{"formula": "Pt4Si", "sg": "I4/m", "xc": "PBEsol", "V/N [A^3/atom]": 15}